Calculated properties

DFT (r2SCAN) run on hexagonal LaNi₃Cu₂ [P6/mmm, no. 191] finished: modulus of rigidity = 55.0 GPa, Young's modulus = 145 GPa, Poisson's ratio = 0.32, crystal density = 8.47 g/cm3, K = 136 GPa, A^U = 0.13